First-principles data

| compound | space group | method | maximum site-projected spin moment [μB] |
|---|---|---|---|
| EuIrAs | P2$_{1}$3 | PBE+U | 6.720 |